According to r2SCAN molecular dynamics, the recoil ejection of F from the surface of aminated monoclinic HfO2(001), with 3.8 bridging NH2 and 3.8 bridging OH per nm², then modified (added HF: 0.9 per nm²) (kick along the outward normal to the F atom, which has 2 F-Hf bonds to the surface and lies 1.60 Å below the highest atom, 1.06 nm² cell at 0 K) (remark: not checked against measurements) has an estimated asymptotic outward kinetic energy of F for an initial recoil energy of 10.74 eV of 1.11 eV.

At the r2SCAN molecular dynamics level, the recoil ejection of F from the surface of Cl/Si(111) (initially one Cl atop each surface Si) with 2.6 × 10¹⁴ cm⁻² of the Cl replaced by F (PKA: F with 1 F–Si bond to the surface, depth from topmost atom: 0.45 Å, direction: outward normal, cell: 1.15 nm², temperature: 0 K) (remark: not checked against measurements) shows an estimated asymptotic outward kinetic energy of F for an initial recoil energy of 6.708 eV of 0.13 eV and an estimated asymptotic outward kinetic energy of F for an initial recoil energy of 8.326 eV of 2.06 eV.